Computed values

[r²SCAN shifted to the HSE06 gap] LaTiNbO6 (No. 33): onset of direct absorption at 1 per μm = 4.53 eV, calculated onset above band gap = 0.08 eV, onset of direct absorption at 10 per μm = 4.70 eV, direct absorption at 589 nm = 0.00 per μm, efficiency of an ideal solar cell 0.5 μm thick by direct absorption = 0.0 %
[r²SCAN shifted to the HSE06 gap] KGdW2O8 (C2/c): onset of direct absorption at 1 per μm = 5.32 eV, calculated onset above band gap = 0.10 eV, onset of direct absorption at 10 per μm = 5.46 eV, direct absorption at 589 nm = 0.00 per μm, efficiency of an ideal solar cell 0.5 μm thick by direct absorption = 0.0 %
[r²SCAN shifted to the HSE06 gap] Cs2TaClF6 (No. 12): onset of direct absorption at 1 per μm = 4.65 eV, calculated onset above band gap = 0.01 eV, onset of direct absorption at 10 per μm = 7.94 eV, direct absorption at 589 nm = 0.00 per μm, efficiency of an ideal solar cell 0.5 μm thick by direct absorption = 0.0 %
[r²SCAN shifted to the HSE06 gap] CsClO2 (No. 63): onset of direct absorption at 1 per μm = 4.92 eV, calculated onset above band gap = 0.76 eV, onset of direct absorption at 10 per μm = 6.81 eV, direct absorption at 589 nm = 0.00 per μm, efficiency of an ideal solar cell 0.5 μm thick by direct absorption = 0.0 %
[r²SCAN shifted to the HSE06 gap] Pb4CdF10 (R-3m): onset of direct absorption at 1 per μm = 5.44 eV, calculated onset above band gap = 0.30 eV, onset of direct absorption at 10 per μm = 6.19 eV, direct absorption at 589 nm = 0.00 per μm, efficiency of an ideal solar cell 0.5 μm thick by direct absorption = 0.0 %
[r²SCAN+rVV10 shifted to the HSE06 gap] C15H10BrClO2S (P-1): onset of direct absorption at 1 per μm = 4.38 eV, calculated onset above band gap = 0.05 eV, onset of direct absorption at 10 per μm = 4.41 eV, direct absorption at 589 nm = 0.00 per μm, efficiency of an ideal solar cell 0.5 μm thick by direct absorption = 0.0 %
[r²SCAN+U+rVV10 shifted to the HSE06 gap] RbMn2PuBr8 (No. 147): onset of direct absorption at 1 per μm = 4.40 eV, calculated onset above band gap = 1.19 eV, onset of direct absorption at 10 per μm = 5.55 eV, direct absorption at 589 nm = 0.00 per μm, efficiency of an ideal solar cell 0.5 μm thick by direct absorption = 0.2 %
[r²SCAN shifted to the HSE06 gap] Mg2NbBO6 (No. 62): onset of direct absorption at 1 per μm = 5.50 eV, calculated onset above band gap = 0.16 eV, onset of direct absorption at 10 per μm = 5.68 eV, direct absorption at 589 nm = 0.00 per μm, efficiency of an ideal solar cell 0.5 μm thick by direct absorption = 0.0 %
[r²SCAN+rVV10 shifted to the HSE06 gap] C21H15FO2 (No. 4): onset of direct absorption at 1 per μm = 3.90 eV, calculated onset above band gap = 0.02 eV, onset of direct absorption at 10 per μm = 3.94 eV, direct absorption at 589 nm = 0.00 per μm, efficiency of an ideal solar cell 0.5 μm thick by direct absorption = 0.1 %
[r²SCAN shifted to the HSE06 gap] K3PO3S (No. 161): onset of direct absorption at 1 per μm = 5.33 eV, calculated onset above band gap = 0.24 eV, onset of direct absorption at 10 per μm = 6.39 eV, direct absorption at 589 nm = 0.00 per μm, efficiency of an ideal solar cell 0.5 μm thick by direct absorption = 0.0 %
[r²SCAN+U shifted to the HSE06 gap] Na2CuVF7 (No. 62): onset of direct absorption at 1 per μm = 3.17 eV, calculated onset above band gap = 0.18 eV, onset of direct absorption at 10 per μm = 3.30 eV, direct absorption at 589 nm = 0.00 per μm, efficiency of an ideal solar cell 0.5 μm thick by direct absorption = 3.1 %
[r²SCAN+U shifted to the HSE06 gap] Ba2Fe3HP6O22 (No. 2): onset of direct absorption at 1 per μm = 4.04 eV, calculated onset above band gap = 0.02 eV, onset of direct absorption at 10 per μm = 4.38 eV, direct absorption at 589 nm = 0.00 per μm, efficiency of an ideal solar cell 0.5 μm thick by direct absorption = 0.0 %